DFT results

* hydroxylated m-HfO$_{2}$($\bar{1}$11) (terminal OH 2.3 nm⁻², bridging OH 2.3 nm⁻²), recoil ejection of O from the surface, kick along the outward normal to the O atom, which has 3 O-Hf bonds to the surface and lies 1.75 Å below the highest atom, 1.31 nm² cell at 0 K, one trajectory after a recoil of 10.97 eV: r2SCAN molecular dynamics upward displacement of the O atom at 4.77 fs 0.54 angstrom, upward displacement of the O atom at 10.07 fs 1.07 angstrom, upward displacement of the O atom at 15.37 fs 1.51 angstrom, upward displacement of the O atom at 23.38 fs 2.04 angstrom, upward displacement of the O atom at 32.38 fs 2.53 angstrom, upward displacement of the O atom at 42.88 fs 3.03 angstrom
* clean monoclinic ZrO$_{2}$($\bar{1}$11) surface, recoil ejection of O from the surface, kick 25° from the outward normal at a random open azimuth to the O atom, which has 2 O-Zr bonds to the surface and is outermost, 1.33 nm² cell at 0 K, one trajectory after a recoil of 13.18 eV: r2SCAN molecular dynamics upward displacement of the O atom at 5.11 fs 0.57 angstrom, upward displacement of the O atom at 9.92 fs 1.04 angstrom, upward displacement of the O atom at 16.31 fs 1.55 angstrom, upward displacement of the O atom at 23.44 fs 2.02 angstrom, upward displacement of the O atom at 32.38 fs 2.50 angstrom, upward displacement of the O atom at 44.7 fs 3.04 angstrom
* initially clean Ru(10$\bar{1}$0) surface with O at a coverage of 13.1 × 10¹⁴ cm⁻², recoil ejection of O from the surface, kick along the outward normal to the O atom, which has 2 O-Ru bonds to the surface and is outermost, 0.92 nm² cell at 0 K, one trajectory after a recoil of 5.101 eV: r2SCAN molecular dynamics upward displacement of the O atom at 7.35 fs 0.53 angstrom, upward displacement of the O atom at 17.44 fs 1.05 angstrom, upward displacement of the O atom at 32.83 fs 1.56 angstrom, upward displacement of the O atom at 53.83 fs 2.04 angstrom
* fluorinated bixbyite Y2O3(111), with 3.1 bridging F per nm², recoil ejection of O from the surface, kick along the outward normal to the O atom, which has 4 O-Y bonds to the surface and lies 1.78 Å below the highest atom, 1.94 nm² cell at 0 K, one trajectory after a recoil of 12.23 eV: r2SCAN molecular dynamics upward displacement of the O atom at 40.02 fs 3.52 angstrom, upward displacement of the O atom at 49.1 fs 4.03 angstrom, upward displacement of the O atom at 59.05 fs 4.54 angstrom, upward displacement of the O atom at 69.78 fs 5.04 angstrom